* a single V adatom on bare AlN(10-10): r2SCAN+rVV10 nearest N neighbor distance at the minimum-energy binding site 2.07 Å, vertical adatom height in the most favourable adsorption site, referenced to the clean surface's outermost atom 1.52 Å, Bader charge in the ground-state adsorption site 0.58 e, unsigned Hirshfeld spin moment of the adatom in its ground-state adsorption site 2.83 μ_B